Simulation summary

| formula | system | theory | remark | shortest edge of the pseudocubic cell [Å] | middle edge of the pseudocubic cell [Å] | longest edge of the pseudocubic cell [Å] |
|---|---|---|---|---|---|---|
| monoclinic (P21/c) Hf0.5Zr0.5O2 with Pr on 12.5% of the cation sites and compensating vacancies on 3.12% of the O sites | stress-free, one quasi-random Hf14Zr14Pr4O62 cell | DFT-LDA | not checked against measurements | 5.137 | 5.202 | 5.271 |
| aluminum- and hydrogen-doped tetragonal HfO₂ (space group P42/nmc) with Al on 3.12% of the cation sites and H on 1.56% of the anion sites | zero pressure, one Hf₃₁AlO₆₃H SQS | GGA-PBEsol | not checked against measurements; the tetragonal cell is distorted, and is tetragonal only on average | 5.041 | 5.067 | 5.189 |
| polar orthorhombic (Pca21) HfO₂ with Y on 6.25% of the cation sites and compensating vacancies on 1.56% of the O sites | lattice-matched to the polar phase's (111) plane under -1% biaxial strain, own minimum-energy orientation, cation disorder from a single Hf₃₀Y₂O₆₃ SQS | GGA-PBEsol | not checked against measurements | 5.026 | 5.054 | 5.215 |
| antipolar Pbca phase of HfO₂ with Sr substituted on 6.25% of the cation sites and 3.12% of the O sites vacant for charge compensation | lattice-matched to the polar phase's (001) plane under -2% biaxial strain, own minimum-energy orientation, cation disorder from a single Hf₃₀Sr₂O₆₂ SQS | GGA-PBEsol | not checked against measurements | 4.922 | 5.149 | 5.248 |
| Ca,W co-doped antipolar orthorhombic Pbca HfO₂ with 6.25% Ca and 6.25% W on the cation sites | zero pressure, one Hf₂₈Ca₂W₂O₆₄ SQS | r2SCAN+rVV10 | not checked against measurements | 5.000 | 5.059 | 5.219 |
| Sc/Mo co-substituted Hf₀.₅Zr₀.₅O₂ (monoclinic, P21/c) with cation fractions of 12.5% and 6.25%, respectively | zero pressure, one Hf₁₃Zr₁₃Sc₄Mo₂O₆₄ SQS | DFT-LDA | not checked against measurements | 5.044 | 5.143 | 5.196 |
| Ba/Ta co-substituted ZrO₂ (monoclinic, P21/c) with cation fractions of 6.25% and 12.5%, respectively | zero pressure, one Zr₂₆Ta₄Ba₂O₆₄ SQS | r2SCAN meta-GGA | not checked against measurements | 5.208 | 5.230 | 5.364 |
| polar orthorhombic (Pca21) ZrO₂ with Nd on 6.25% of the cation sites and compensating vacancies on 1.56% of the O sites | lattice-matched to the polar phase's (111) plane under 0% biaxial strain, own minimum-energy orientation, cation disorder from a single Zr₃₀Nd₂O₆₃ SQS | r2SCAN+rVV10 | not checked against measurements | 5.085 | 5.127 | 5.290 |
| polar orthorhombic (Pca21) ZrO2 with Ba on 6.25% of the cation sites and compensating vacancies on 3.12% of the O sites | clamped to the polar phase's (111) plane at -2% biaxial strain, in its own lowest orientation, one quasi-random Zr30Ba2O62 cell | r2SCAN+rVV10 | not checked against measurements | 5.016 | 5.106 | 5.277 |
| antipolar Pbca phase of HfO₂ with Be substituted on 3.12% of the cation sites and 1.56% of the O sites vacant for charge compensation | lattice-matched to the polar phase's (111) plane under -2% biaxial strain, own minimum-energy orientation, cation disorder from a single Hf₃₁BeO₆₃ SQS | r2SCAN+rVV10 | not checked against measurements | 4.971 | 4.997 | 5.182 |
| non-polar orthorhombic HfO₂ (space group Pbcn) doped with 6.25 cat.% Gd and charge-balanced by oxygen vacancies on 1.56% of oxygen sites | lattice-matched to the polar phase's (111) plane under +2% biaxial strain, own minimum-energy orientation, cation disorder from a single Hf₃₀Gd₂O₆₃ SQS | r2SCAN meta-GGA | not checked against measurements | 5.045 | 5.223 | 5.535 |
| Al,Ta co-doped antipolar orthorhombic Pbca HfO₂ with 6.25% Al and 6.25% Ta on the cation sites | lattice-matched to the polar phase's (001) plane under +2% biaxial strain, own minimum-energy orientation, cation disorder from a single Hf₂₈Al₂Ta₂O₆₄ SQS | r2SCAN meta-GGA | not checked against measurements | 4.898 | 5.091 | 5.362 |